Simulation summary

- an O vacancy in amorphous In-Ga oxide (In:Ga = 3:1), 180-atom sample no. 6: DFT-r2SCAN (remark: a learned potential made the glass; not checked against measurements; the RPA puts such levels lower in energy) thermodynamic (+2/0) level measured downwards from the conduction band minimum, with the site optimized separately for each charge state -0.44 eV
- 4H-SiC (space group P63mc), Ta on Si's site, in its lowest form at each charge: DFT-r2SCAN (remark: not checked against measurements) relaxation volume at charge +1, Fermi level at the top of the valence band 7.3 Å3, defect relaxation volume in charge state +1 at E_F = E_CBM 7.7 Å3, sensitivity of the defect formation energy to biaxial tensile strain in the (001) plane, charge state +1, electron chemical potential at the VBM -265 meV/%, dE^f/dε under [100] uniaxial tension, charge state +1, E_F = E_V -106 meV/%
- clean (110) facet of Mo, reaction SiMe(NMe2)3 → SiMe(NMe2)2* + NMe2* (SiMe(NMe2)3 = tris(dimethylamino)(methyl)silane), slab cell with a surface area of 1.12 nm²: optB88-vdW//r²SCAN+rVV10 (remark: not checked against measurements) reaction energy with the products still adsorbed and the surface annealed, referenced to the separated reactants -3.16 eV
- reaction Al(CH3)2Cl* → Al(CH3)2* + Cl* on Al-terminated θ-CuAl2(001) precovered with 15.7 Al per nm², lateral cell area: 1.46 nm²: harmonic transition-state theory on rev-vdW-DF2 (remark: this method missed its lab check on clean surfaces' barriers; the surface itself rearranges) log10 k_fwd (s⁻¹) at 200 °C 10.6, log10 k_fwd (s⁻¹) at 300 °C 11.1, log10 k_fwd (s⁻¹) at 400 °C 11.4, log10 of the backward rate constant in site⁻¹ s⁻¹ at 300 °C and unit coverages 11.0, log10 of the reaction probability per gas-surface collision at 300 °C 0.0
- zinc-blende SiGe (space group F-43m), Mn on Si's site, an ordered alloy, net spin 3 μB at charge 0 and 4 μB at charge -1: HISS + one-dimensional multiphonon theory with HSE06 coupling (remark: may be a broken-symmetry spin state; the carrier changes its orbital on the way; from an extrapolated curve; other routes probably dominate; such values missed their lab check badly, and real capture can be far faster) direct multiphonon hole capture cross-section at 300 K, charge state -1 1.7e-20 cm²
- first intermediate in the cleavage of the Ga–As bond of the GaAs cluster model Ga(OH)2(H2O)-AsH2 by H3PO4 in aqueous solution, 1 further explicit water, etchant at 1 mol/L, a path on which the metal first binds the new group; at this point: with the bond whole and a new group other than water on the metal: B3LYP-D4/C-PCM Ga–As distance to the leaving group 2.410 Å
- amorphous MoO3 with an OH density of 4.1 nm⁻², as a model of native Mo oxide, reaction C3H9OSi* + H2 → C3H10OSi + H* at a full inhibitor layer of (dimethylamino)trimethylsilane (bound by SiMe3(NMe2) + H* → SiC3H9* + C2H7N; 2.7 per nm²), slab cell with a surface area of 1.46 nm²: ωB97M-V//r²SCAN+rVV10 (remark: r2SCAN+rVV10 missed its lab check on layers' densities and losses; one patch of a glass that a learned potential made) E(adsorbed products) − E(separated reactants) 0.61 eV, reaction energy to the fully separated products, referenced to the separated reactants 1.30 eV, desorption energy E_des of the gas-phase product 0.68 eV
- monoclinic HfO2(010) between TiN(001) electrodes, O atom (bonded to 2 Hf at 1.97 to 2.01 Å with an angle of 140°; 4.3 Å into the monoclinic HfO2(010) from the electrode's outer plane) in a stack: LAK ΔSCF on r²SCAN geometries (remark: atoms' shifts narrowly missed their lab check; one small model of the interface; the stack has a lower, rebuilt form; the oxide's binding energies are probably too high) oxygen 1s photoelectron binding energy E_b below the Fermi level, calibrated to one experimental reference line 531.01 eV
- aqueous cleavage of the Si-O bond of Si(CH3)(OH)2-OSiH3 (a cluster model of a low-k organosilicate) by HF with acetic acid, associative route in 1 M pre-associated etchant with 3 extra explicit solvent waters, an alternative to the lowest-lying route located: LC-ωPBE-D3(BJ)/SMD//B3LYP-D4 (remark: this method missed its lab check) Gibbs free energy of activation ΔG‡ at 25 °C for the greatest climb from the reactants or any previously reached minimum 61.4 kJ mol⁻¹
- elementary step *TiI4 → *TiI3 + *I on the Si/Ti-terminated (131) facet of TiSi2 (C54 structure, a < b < c): rev-vdW-DF2 (remark: the saddle has no imaginary mode on a rigid slab; it probably has a faster way to split) length of the breaking Ti-I bond in the transition state 3.20 Å, net Bader charge of the adsorbate at the transition state -0.64 e, zero-point energy correction to the forward activation energy -0.01 eV
- non-crystalline InGaZnO4 formed by cooling at 3 kelvin per picosecond, O atom (bonded to 2 In, 1 Ga and 1 Zn; 3.43 Å from the defect) at an O vacancy holding two H (charge 0; as two H on metals; the missing O was bonded to 1 In, 1 Ga and 1 Zn; nearest metals Zn at 2.1 Å, In at 2.1 Å, Zn at 2.7 Å, Ga at 3.0 Å and Ga at 3.1 Å): LAK on r²SCAN geometries (remark: such values missed their lab check; a learned potential made the glass) ¹⁷O C_Q 2.12 MHz
- gas-phase DEA reaction CoS2 + e⁻ → CoS + S⁻: PBE0-D3(BJ)//ωB97X-D3(BJ) (remark: not checked against measurements; a ground state's spin is unsure) thermodynamic threshold (T = 0 K) 0.64 eV
- hexagonal gallium nitride, niobium-for-gallium substitution (Nb_Ga): DD-RSH-CAM (remark: a further charge may be stable) maximum stable charge state, q_max 2 e, lowest stable charge state 0.00 e
- Ir(111)-(2×2)-O (θ = 1/4, fcc sites), surface Ir atom (bonded to 9 Ir, and to O of the adsorbate; 1.2 Å below the adsorbate-free surface's top heavy atom) beside intact adsorbed HCOOH, θ = 0.98 nm⁻²: r²SCAN on r²SCAN+rVV10 geometries Bader effective charge of iridium in the ground state 0.16 e, final-state partial charge on Ir from Bader analysis, including the charge of the core hole -0.01 e
- aluminum antimonide (space group No. 216), phosphorus-for-aluminum substitution (P_Al), using elemental reference phases for the atomic chemical potentials: DFT-HSE06 (remark: not checked against measurements) E_form (E_F at midgap) 2.35 eV, q minimizing the formation energy E_f(q) at E_F = E_g/2 above the VBM 0.00 e, formation energy in the +2 charge state with the Fermi level at the valence band maximum 1.29 eV, formation energy in the +1 charge state with the Fermi level at the valence band maximum 1.62 eV, formation energy in the 0 charge state with the Fermi level at the valence band maximum 2.35 eV, formation energy in the -1 charge state with the Fermi level at the valence band maximum 3.95 eV
- fcc nickel, substitutional tantalum dopant (Ta_Ni): RPBE (remark: this method missed its lab check) one third of the trace of the isotropic elastic dipole tensor, Tr(P)/3 (positive if the defect expands the lattice) 7.2 eV
- reaction RhOBr2(g) → RhOBr(g) + Br(g): r²SCAN-D4//ωB97X-D3(BJ) (remark: not checked against measurements) bond cleavage energy at 0 K 2.79 eV
- AlMeCl2 adsorbed on bare Ru(0001), coverage 0.99 per nm², reacted: split into AlCH3Cl (on Ru) and Cl (on Ru), 1 Al-Cl bond opened: rev-vdW-DF2 (remark: the same calculation in r2SCAN+rVV10 missed its lab check; counts from the monomer, though the vapour can be largely dimers; other products may be lower) energy of reactive adsorption from the gas phase, negative for exothermic adsorption -2.56 eV
- indium arsenide (space group No. 216), antiphase domain boundary on (110), after in-plane rigid-body translation from the ideal structure, free electron concentration 2×10²⁰ cm⁻³: DFT-r2SCAN expansion normal to the fault plane 0.04 Å
- gas-phase dissociative electron attachment e⁻ + Al(vinyl)Cl2 → Al(vinyl)Cl + Cl⁻: B2GP-PLYP-D3(BJ)//ωB97X-D3(BJ) (remark: not checked against measurements) thermodynamic threshold (T = 0 K) 1.56 eV
- α-AlF3(01-12) with an added AlF3 monomer, ligand transfer F* + HCl → Cl* + HF, which hands Cl to the added Al atom (originally bonded to 5 F), A = 1.92 nm² per surface cell: ωB97M-V//r²SCAN+rVV10 (remark: not checked against measurements) initial-state adsorption energy E_ads (negative values indicate binding) -0.91 eV, energy of the separated products relative to the separated reactants 0.29 eV, E(adsorbed products) − E(separated reactants) 0.07 eV, desorption energy of the product molecule 0.22 eV
- free-standing α-Al2O3(11-20) slab (corundum, R-3c) with 5 cation layers, orientation given in the axes of a 4.8 × 4.8 × 13.0 Å cell, both faces clean: r²SCAN+rVV10 (remark: not checked against measurements) mean interplanar spacing of cation planes 1 and 2 over both film surfaces, indexed from each surface inwards 2.359 Å, mean interplanar spacing of cation planes 2 and 3 over both film surfaces, indexed from each surface inwards 2.382 Å
- beta-silicon nitride (space group No. 176), palladium-for-silicon substitution (Pd_Si), M_tot = 1 μ_B at q = -3, M_tot = 0 μ_B at q = -4: DFT-HSE06 (remark: an unsure charge correction; such energies were too low in their lab check) vertical emission energy for radiative electron capture at charge state -3 0.13 eV, E_opt (vertical), electron photoionization to the conduction band from charge -4 2.35 eV, classical (Franck-Condon) emission energy for radiative hole capture at charge -4 3.42 eV, vertical photoionisation energy for hole release from charge state -3 5.64 eV
- V_O + 2 H near the a-HfO2/a-In3GaZn2O8 interface, 0.5 Å from interface 1 on the amorphous In3GaZn2O8 side: HISS (remark: one site in one model; a lower structure may be missing; the passivant doesn't stay bonded at the defect; a nearby site is lower; a lower state of another sort isn't counted; includes a wider rearrangement of the stack; not checked against measurements) E_reaction (passivation, H2 reservoir) at E_F = E_midgap of amorphous In3GaZn2O8, negative for exothermic -2.13 eV
- C11b MoSi2(110) / 4 atomic planes of rock-salt TiN(001) / C11b MoSi2(110) junction, bottom layer first, near-coincidence cell with 6, 12 and 6 surface unit cells, strain no more than 2.5%, twist angles between neighbouring crystals' close-packed directions θ_1 = 3°, θ_2 = 3°: DFT-r2SCAN (remark: an idealized interface) d_interlayer (bottom MoSi2/TiN) 2.56 Å, closest Si-N approach between the lower MoSi2 and the TiN 2.64 Å, closest Si-Ti approach between the lower MoSi2 and the TiN 2.55 Å, closest Mo-N approach between the lower MoSi2 and the TiN 2.35 Å, closest Mo-Ti approach between the lower MoSi2 and the TiN 2.78 Å
- L12 Al3Lu (space group Pm-3m): r²SCAN with spin–orbit coupling (remark: not checked against measurements) electron-phonon coupling strength λ 0.240, λ_tr 0.244, ω_ln (log-averaged phonon frequency) 23.6 meV
- c-indium oxide, lithium interstitial (Li_i), under the most favourable growth conditions for the dopant, Δμ_Li = -1.64 eV relative to the elemental phase: r²SCAN with HSE06 band edges (remark: a lower state may be missing; not checked against measurements) formation energy in the +1 charge state with the Fermi level at the valence band maximum -2.13 eV, E_form (E_F at midgap) -0.82 eV
- B-doped wurtzite AlN with B on 12.5% of cation sites, fully relaxed Al42B6N48 supercell, one special quasi-random structure: DFT (LDA) (remark: the same calculation in HSE06 missed its lab check) calculated bandgap energy (counting any defect levels) 4.51 eV
- amorphous InZnO_x (In/Zn = 1/2), In atom (neighbours O at 2.05, 2.12, 2.14, 2.27 and 2.49 Å; nearest metal In at 3.16 Å; 4.11 Å from the defect) at interstitial H (charge 0; as H on metal; nearest metals Zn at 1.7 Å, Zn at 1.8 Å, In at 2.3 Å, In at 2.7 Å and Zn at 3.5 Å): DFT-r2SCAN (remark: a learned potential made the glass; this method's Ga and In couplings were 30 to 70% too small in two measured radicals; the isotropic part lacks core polarization; this form is never the stable one in HSE06) ¹¹⁵In hyperfine tensor average (A_xx + A_yy + A_zz)/3 47.1 MHz, A_min(¹¹⁵In) (hyperfine principal value of smallest magnitude) 44.5 MHz, principal ¹¹⁵In hyperfine coupling constant of intermediate magnitude 45.0 MHz, ¹¹⁵In HFCC (largest-magnitude principal component) 51.8 MHz
- gas-phase EI fragmentation pathway CF2Cl + e⁻ → CF2 + Cl⁺ + 2e⁻: B2GP-PLYP-D3(BJ)//ωB97X-D3(BJ) (remark: not checked against measurements) thermodynamic threshold (T = 0 K) 14.98 eV
- the reaction CCHCHC* + O* → CCHCC* + OH* on Co(0001): rev-vdW-DF2 length of the breaking C-H bond in the transition state 1.54 Å, r(H···O) of the newly forming bond in the transition structure 1.13 Å, ν_imag of the transition state (magnitude, slab frozen) 1008 cm-1, net Bader charge of the adsorbate at the transition state -1.77 e, zero-point energy correction to the forward activation energy -0.16 eV
- polar orthorhombic (Pca21) Hf0.5Zr0.5O2 with Ge on 6.25% of the cation sites, clamped to the polar phase's (001) plane at +3% biaxial strain, in its own lowest orientation, one quasi-random Hf15Zr15Ge2O64 cell: HSE06 on r²SCAN+rVV10 geometries (remark: not checked against measurements; the best-oriented polar phase is strongly distorted) total energy minus that of the monoclinic film 68.9 meV per formula unit